An In atom (bonded to 5 O; 3.44 Å from the defect) at interstitial H (charge -1; as H on metal; nearest metals Zn at 1.6 Å, Ga at 1.8 Å, Ga at 2.7 Å, In at 3.1 Å and Ga at 3.3 Å) in InGaZnO₄ in the amorphous phase was studied in HSE06 on r²SCAN geometries (remark: such values missed their lab check, which had only other elements; a learned potential made the glass; usually not the lowest form at this charge), where its ¹¹⁵In quadrupolar coupling constant C_Q equals 187 MHz.